First-principles data

[PBEsol on HSE06 geometries] alpha-Al2O3 [R-3c], Hf on Al's site next to Zr on Al's site, charge -1, spin 1/2, about C1 symmetry, nucleus: Al with 6 O at 1.74 to 2.06 Å, 3.33 Å from the atom with the most spin, mean of 2 alike: ²⁷Al nuclear quadrupole coupling constant (NQCC) = -9.71 MHz, atomic spin population (Voronoi partitioning) = 0.003 electrons
[hybrid DFT (HSE06)] wurtzite AlN, Hf substituting for Al paired with Ca substituting for Al (Hf_Al–Ca_Al), charge -1, spin 1/2, about C1 symmetry, nucleus: Al with 4 N at 1.84 to 1.93 Å, 3.07 Å from the atom with the most spin: ²⁷Al nuclear quadrupole coupling constant (NQCC) = -3.88 MHz, η = 0.89, atomic spin population (Voronoi partitioning) = 0.117 electrons, integrated p spin density inside the atomic PAW sphere = 0.011 electrons, d-projected spin magnetization within the atom's PAW sphere = 0.013 electrons